Simulation summary

Mg2Zn4SbAs3 (#8) by DFT-PBEsol -> mean distance from As to its 7 nearest neighbours 2.670 Å, mean distance from Sb to its 7 nearest neighbours 2.784 Å